Calculated properties

When Cd3Zn3S2Te4 (P3m1) (+1.12% shear strain between [1-100] and [0001]) is calculated with PBEsol, the lowest optical phonon at the zone centre (negative if imaginary) is 20.02 cm⁻¹.
We ran PBEsol on Al3B2As5 (R3m) (+2.4% biaxial strain in the (10-10) plane) and found that its lowest optical phonon at the zone centre (negative if imaginary) is 51.84 cm⁻¹.
When TaCo2B2 (I4/mmm) (-2.25% biaxial strain in the (110) plane, other dimensions held) is calculated with PBEsol, the lowest optical phonon at the zone centre (negative if imaginary) is 172.4 cm⁻¹.
When Mg2ZrO4 (C2/m) is calculated with LDA, the volume is 12.4 Å³/atom.
When VHg2 (I4/mmm) is calculated with MACE-MPA-0 (machine-learned potential), the highest zone-centre vibration of the computed cell is 168.3 cm⁻¹.
When Sc3S2 (R-3m) is calculated with r2SCAN+rVV10, the density of states within about 0.2 eV of the Fermi level is 0.847 states/eV per atom.
When rock-salt ZrO (Fm-3m) is calculated with MS2, the density of states within about 0.4 eV of the Fermi level is 0.468 states/eV per atom.
We ran AM05 on MgBi2O6 (P42/mnm) and found that its volume is 13.0 Å³/atom.
When ordered Cs0.5Rb0.5SnF3 (Amm2) is calculated with r2SCAN, the volume is 22.8 Å³/atom.
We ran r2SCAN on Sr2Cu (I4/mmm) (on the lattice of Sr2Au) and found that its resistivity at 300 K is 24.3 μΩ cm.
We ran r2SCAN on V3Re (Fm-3m) and found that its density is 10.47 g/cm³, its mean distance to the nearest neighbour is 2.595 Å, its lattice constant a is 5.992 Å and its mean distance from the Re site to its 8 nearest neighbours is 2.595 Å.
We ran PBEsol on MgZn2S3 (Cmc2_1) and found that its lowest optical phonon at the zone centre (negative if imaginary) is 62.28 cm⁻¹, its mean lattice thermal conductivity at 300 K is 13.83 W/(m K) and its mean lattice thermal conductivity at 300 K with a single isotope of each element is 14.39 W/(m K).